Calculated properties

Calculations on YLaO3 [C2/m] with r2SCAN (remark: doubtful: the cell and its end members may not have kept one structure) yield an Y2O3–La2O3 mixing energy (C2/m endmembers as reference) of 28.33 meV/atom.